Simulation summary

[r2SCAN+SOC] orthorhombic Tl5SbO5 [Cmc2_1, #36]: valence spin splitting = 0.00 meV, conduction spin splitting = 0.00 meV, conduction spin splitting coefficient α = 0.14 eV Å
[r2SCAN+SOC] trigonal Li2SrNiH8 [P-3m1, #164]: valence spin splitting = 0.00 meV, valence spin splitting coefficient α = 0.00 eV Å, conduction spin splitting = 0.00 meV, conduction spin splitting coefficient α = 0.00 eV Å